Computed values

Q: What does DFT-r2SCAN give for Sc2CoSi2 (space group C2/m, #12)?
A: The density is 4.24 g/cm³, the cohesive energy is 5.24 eV/atom and the states at Fermi level is 0.545 per eV per atom.

Task: estimate the DFT-r2SCAN result for Li2Ge2O5 (space group Ccc2, #37).
Answer: net moment 0.00 μB per atom

Task: estimate the DFT-r2SCAN result for LuBiF6 (space group Fm-3m).
Answer: density 4.86 g/cm³, energy above competing phases 102 meV/atom and cohesive energy 4.89 eV/atom

Q: What does DFT-PBE give for LaAuTe (space group F-43m, #216)?
A: The volume is 34.1 Å³ per atom.

Task: estimate the r2SCAN+rVV10 result for GaGeTe (space group P-3m1, #164).
Answer: volume 27.6 Å³ per atom

Task: estimate the DFT-r2SCAN result for Li5HgTl (space group R3m).
Answer: net moment 0.00 μB per atom

Q: What does DFT-PBE give for Lu2O2Se (space group P-3m1)?
A: The density is 9.25 g/cm³ and the cohesive energy is 6.45 eV/atom.

Q: What does DFT-r2SCAN give for KScO2 (space group Fd-3m, #227)?
A: The density is 3.59 g/cm³, the energy above competing phases is 125 meV/atom and the cohesive energy is 5.54 eV/atom.
Experimentally, KScO2 (α-NaFeO2 type, R-3m) has a density of 3.46 g/cm³ (powder).